Formula  Space group  Method  Permittivity at 633 nm (ε1)  Permittivity at 633 nm (ε2)
Sr2Pt3AlSi4  P-4m2, #115  r2SCAN  -6.5  11
Rh4Sn3Ge  Pm, #6  r2SCAN  -1.0  17